DFT results

Crystal  Space group  Method  Remark  E_f [eV/atom]
Be2 Pb1 Se4 Zn1  Pm  r²SCAN  -  -0.66
Al1 As6 Ga4 Sc1  P3m1  AM05  doubtful: it includes the strain energy of another functional's geometry  -0.41
CaPdBr5  C2/c  WC  doubtful: it includes the strain energy of another functional's geometry  -1.15
Cd3Mg2S4Se  R3m  MACE-MPA-0 (machine-learned potential)  -  -0.94
Ag2In  Fd-3m  MS-PBEl  -  0.02
HfS  I41md  r²SCAN  -  -1.68
half-Heusler MgPdSb  -  PET-OMat-S (machine-learned potential)  -  -0.61
LuSc3S3O4  Amm2  r²SCAN  -  -3.02